formula & space group & case & method & result \\
\hline
rhombohedral TaS$_2$ & R$\bar{3}$m, No. 166 & Ru-on-Ta substitution (Ru$_\text{Ta}$), 25% Ru & r2SCAN+rVV10 & cell parameter a 3.360 Å; length of lattice vector c 35.64 Å; mean distance between the dopant and its 6 nearest neighbours 2.384 Å; atomic volume change ΔΩ/Ω$_0$ -1.574 % \\
cubic PdSe$_2$ & - & Mo-on-Pd substitution (Mo$_\text{Pd}$), 1 in 8 & r²SCAN & cell parameter a 6.213 Å; mean distance between the dopant and its 6 nearest neighbours 2.521 Å; atomic volume change ΔΩ/Ω$_0$ -1.134 % \\
L12 Pt3Ag & Pm-3m & Re substituting for Pt, 1 in 24 & r²SCAN & cell parameter a 3.967 Å; mean distance between the dopant and its 12 nearest neighbours 2.764 Å; atomic volume change ΔΩ/Ω$_0$ -0.124 % \\
tetragonal Hf$_2$PdGe$_2$ & P4/mbm, No. 127 & - & r²SCAN & cell parameter a 6.597 Å; length of lattice vector c 3.995 Å; density 11.62 g/cc; mean nearest-neighbour (NN) spacing 2.579 Å; shortest interatomic distance 2.458 Å \\